Simulation summary

crystal  symmetry  case  functional  formation energy [eV]
ordered Hf0.5Ti0.5Si2  #22  V_Si (q = 0) (14-fold site), vs. pure elements, 36 atoms/cell  DFT (PBEsol)  2.61